amorphous SiO2 surface at a coverage of 4.1 Si-CH3 groups per nm², C atom (in C2H6In; bonded to 3 H and In; one of 2 alike) of reacted InMe3 (split into C2H6In (on O) and CH3 (on Si)), adsorbed at a surface density of 0.69 × 10¹⁴ per cm² / HSE06 ΔSCF on r2SCAN+rVV10 geometries (remark: not checked against measurements; one small patch, and a learned potential made the glass; other products may be lower) / ΔBE(C 1s) vs. C bonded to 3 H and In in InMe3(g) -0.12 eV
anatase TiO2 with 2 Al for Ti and 1 O vacancy in 8 formula units, one quasi-random cell, stress-free, space group P-1, the ideal anatase cell's axes a ≤ b / DFT-PBEsol (remark: the same calculation in PBEsol on the r2SCAN+rVV10 structure missed its lab check; the anatase cell is partly reconstructed) / a-axis high-frequency permittivity ε_∞ 5.44 / ε_∞ along b 5.44 / electronic (ion-clamped) permittivity along c 5.52
amorphous mixed oxide of indium, gallium and zinc in the atomic proportions 3:1:2, O atom (bonded to 1 In, 1 Ga and 1 Zn at 1.82 to 2.13 Å), defect-free quenched configuration #2 / r2SCAN with semicore states (remark: such values missed their lab check; a learned potential made the glass) / C_Q (e²qQ/h) of ¹⁷O 5.08 MHz
reaction AlH(Cp)* → Al(Cp)* + H* on Al/Ir-terminated IrAl(110) / r2SCAN+rVV10//rev-vdW-DF2 (remark: the same calculation in rev-vdW-DF2 missed its lab check; DFT didn't follow the whole path) / barrier height from the adsorbed reactant to the transition state 0.67 eV